DFT results

Q: What does HSE06-D3(BJ)//r²SCAN+rVV10 with a ωB97M-V cluster correction give for the etch step (*CH2)SiF(CH3)2 + HF(g) → *CH3 + SiF2(CH3)2(g) (HF breaking the last Si-C back bond) on (101) surface of α-cristobalite SiO2 with a single-silanol density of 4.9 nm⁻² (in-plane cell area of 1.63 nm²) (remark: r2SCAN+rVV10 missed its lab check on barriers)?
A: The E_a (from the adsorbed state) is 1.66 eV, the ΔE‡ measured from the separated reactants is 1.33 eV and the reverse activation energy relative to the adsorbed products is 2.83 eV.